When the (010) facet of SnMgN2 [No. 33] is calculated with r2SCAN+rVV10, the specific surface energy is 1.94 J/m². When Zn2SiSe4 [I-42m] is calculated with r2SCAN's bands fitted to HSE06's (with spin-orbit coupling), the HSE06+SOC band gap of the bands used is 3.18 eV. When ZnGeP2O8 [No. 12] is calculated with BSE on r2SCAN, the P K-edge linear dichroism is 0.87 Mb and the BSE core-exciton binding energy of the first P K-edge peak is -1.4 eV. We ran r2SCAN+rVV10 on BiZnBaF [No. 129] and found that its magnetization M is 0.00 Bohr magnetons per atom.